| Compound | Symmetry | Case | Theory | Remark | Result |
|---|---|---|---|---|---|
| Sn$_{2}$GeSi | Cm, No. 8 | - | RPA@r2SCAN | doubtful: it includes the strain energy of another functional's geometry | formation energy from the elements 0.28 eV/atom |
| Ga4C2SSe | I-4 | - | DFT (r2SCAN) | - | calculated band gap E$_{g}$ 1.78 eV |
| HfZr$_{2}$S$_{6}$ | C2/m, No. 12 | - | hybrid DFT (HSE06) | - | calculated band gap E$_{g}$ 1.73 eV |
| Cu$_{2}$TiP$_{2}$ | P$\bar{3}$m1, No. 164 | in the unit cell of Cu$_{2}$HfP$_{2}$ | hybrid DFT (HSE06) | - | calculated band gap E$_{g}$ 0.00 eV |
| Ga$_{4}$PAs$_{2}$Sb | Amm2, No. 38 | - | hybrid DFT (HSE06) | - | calculated minimum direct band gap 0.520 eV; hole eff. mass (directional harmonic avg.) 0.133 m0 |
| Ba$_{2}$NF | R$\bar{3}$m, No. 166 | at 8 GPa | DFT (r2SCAN) | - | ΔV/V -10.96 % |
| CaY$_{2}$SbN | P4/mmm, No. 123 | - | hybrid DFT (HSE06) | - | electronic density of states near the Fermi level (within about 0.2 eV) 0.512 states/eV per atom |
| Lu$_{2}$TaNbO$_{8}$ | P2, No. 3 | - | MACE-MPA-0+D3(BJ) (machine-learned potential) | - | Voigt–Reuss–Hill shear modulus 64.84 GPa; Hill-averaged Young's modulus 170.4 GPa; highest zone-center phonon frequency of the computed cell 785.1 cm-1; ν$_{H}$ 0.314; longitudinal wave velocity of the polycrystalline aggregate 5.208 km s⁻¹; isotropic aggregate V$_{S}$ 2.710 km s⁻¹ |
| Co$_{10}$SiGe | C2/m, No. 12 | - | PBEsol+SOC | - | electronic density of states near the Fermi level (within about 0.4 eV) 1.326 states/eV per atom; maximum local spin moment 1.387 μB; largest absolute orbital contribution to an atom's magnetic moment 0.061 μB |
| Hf$_{2}$SnS$_{4}$Se$_{2}$ | Cm, No. 8 | - | r2SCAN+D3(BJ) | - | calculated band gap E$_{g}$ 0.97 eV |
| MgRh$_{2}$Al | P4/mmm, No. 123 | - | PET-OMAD-S (machine-learned potential) | without LO-TO splitting | maximum zone-center phonon frequency (no LO-TO splitting) 352 cm-1 |
| SrZn$_{2}$PbTeSe$_{3}$ | Pm, No. 6 | - | vdW-DF3-opt1 | - | volume per atom 28.1 Å³/atom |